crystal & functional & E_form [eV atom⁻¹] \\
\hline
gillespite (FeBaSi4O10) & BEEF-vdW & -2.65 \\
ThSi2-type BaGe2 & B3LYP & -0.50 \\